Q: What does r²SCAN give for GeSi15 (P-1)?
A: The nearest neighbours (Si–Si) is 2.35 Å and the nearest neighbours (Ge–Si) is 2.39 Å.